1. Ge(110):H (1 ML H on the top Ge atoms) after adsorption of 1.5 O per nm², 1.36 nm² surface cell: r2SCAN+rVV10 (remark: this method missed its lab check on level shifts) E_VBM − E_vac for the upper half of the slab -4.69 eV, conduction band minimum of the slab's upper half relative to vacuum -3.66 eV